DFT results

Compound & Case & Theory & Remark & Shortest Hf–O bond length [Å] & Maximum bond distance r_max(Hf–O) [Å] & Shortest Hf–F bond length [Å] & Maximum bond distance r_max(Hf–F) [Å] & Hf–N bond length to the adsorbate [Å] \\
\hline
fluorinated (001)-oriented m-HfO₂ slab with 7.6 bridge-bonded F atoms per nm² & surface Hf atom (bonded to 4 O and 2 F, and to N of the adsorbate; 1.0 Å below the adsorbate-free surface's top heavy atom) beside intact adsorbed HNMe2, surface coverage 0.95 nm⁻² & r2SCAN+rVV10 & one of several forms of this termination; the surface is metastable, as it has a lower form & 1.94 & 2.27 & 2.10 & 2.17 & 2.35 \\